First-principles data

[r2SCAN meta-GGA] YTi6Sn4 in R-3m, no. 166, (10-11)-oriented surface, film 4.8 angstroms in thickness: work function = 4.05 eV
[HISS] PbSe2 in Pa-3, Te substituting for Se, 1 in 16: calculated widest gap near the Fermi level = 1.148 eV, calculated gap between filled and empty levels = 1.148 eV
[SOGGA] MgScCuZn in F-43m, no. 216, neutral zinc antisite on the copper site (Zn_Cu), 32-atom host supercell: density of states within about 0.4 eV of the Fermi level = 0.480 states/eV per atom
[r2SCAN meta-GGA] RbCdBiCl6 in P312, no. 149: volume = 33.5 Å³/atom
[r2SCAN+D3(BJ)-ATM] Cs3TeO3F3 in R3, N substituting for O, 1 in 9 (remark: doubtful): calculated widest gap near the Fermi level = 1.945 eV
[SevenNet-0 (machine-learned potential)] Sc3Pd12Sb in P4/mmm, neutral Sc vacancy (site 1 of 2), 32-atom cell, from the pure elements: formation energy = 4.37 eV
[r2SCAN meta-GGA] Y2CoNiO6 in R-3: lattice constant a = 5.394 Å, lattice constant c = 12.49 Å
[evGW@r2SCAN] MgCuVO4 in Cmcm, no. 63, sulfur at the oxygen position (S_O) (4-fold site), substitution level 1/16: calculated widest gap near the Fermi level = 3.217 eV, calculated gap between filled and empty levels = 3.217 eV